Computed values

r2SCAN molecular dynamics run on initially clean TiN(100) with 22.4 O atoms added per nm², recoil ejection of Ti from the surface, PKA: Ti with 5 Ti–O bonds to the surface, depth from topmost atom: 2.15 Å, E_PKA = 14.77 eV, direction: outward normal, cell: 0.71 nm², temperature: 0 K, one trajectory finished: greatest force pulling the Ti back = 5.36 eV/Å, rise of the Ti at the greatest force = 0.36 Å, angle of its flight from the normal (as the Ti comes clear) = 4 degrees, kinetic energy of its lateral motion (as the Ti comes clear) = 0.00 eV, kinetic energy of the slab (as the Ti comes clear) = 2.29 eV, largest displacement in the slab (as the Ti comes clear) = 0.65 Å